Calculated properties

crystal  system  method  remark  result
hydroxylated monoclinic HfO<sub>2</sub>(-111) surface (2.3 terminal OH/nm², 2.3 bridging OH/nm²)  N atom (in C4H12N2Sn; bonded to 2 C and Sn, and to Hf of the surface) of the adsorbed product of the step O-H* + O-Sn(NMe2)3* → (O)2Sn(NMe2)2* + HNMe2 (earlier: Sn(NMe2)4 binds at O-H and loses NMe2 as HNMe2), areal coverage of 0.76 per square nanometer  r2SCAN+rVV10  the product may have lower forms  bonded N–C distance 1.48 Å; bonded N–Sn distance 2.17 Å; length of the N-Hf bond to the substrate 2.43 Å; vertical distance above the highest heavy atom of the adsorbate-free surface 0.6 Å
amorphous SiO<sub>2</sub> with a surface OH density of 4.1 nm⁻²  surface O atom (bonded to Si, and to Sn of the adsorbate; 0.1 Å above the adsorbate-free surface's top heavy atom; one of 2 alike) beside the adsorbed product of the step O-H* + O-SnCl3* → (O)2SnCl2* + HCl (earlier: SnCl4 binds at O-H and loses Cl as HCl), areal coverage of 0.69 per square nanometer  r2SCAN ΔSCF on r2SCAN+rVV10 geometries  its lab check passed, but had no case like this; one small patch, and a learned potential made the glass; the surface is metastable, as it has a lower form; the product may have lower forms  E<sub>B</sub>(O 1s) (adsorbate-free surface E<sub>vac</sub> = 0, calibrated to one experimental line) 537.61 eV; XPS chemical shift of O 1s from the substrate component -0.60 eV; O 1s XPS shift due to initial-state effects, measured from the substrate's own peak -0.18 eV; final-state (screening) contribution to the O 1s binding energy shift from the substrate line -0.42 eV